Computed values

| formula | symmetry | theory | result |
|---|---|---|---|
| HfTa₃Mo₄ | P4/mmm, no. 123 | SG4 | volume 17 Å³/atom |
| TiGeSi₂O₈ | P3, no. 143 | optB88-vdW | calculated smallest direct gap 4.447 eV |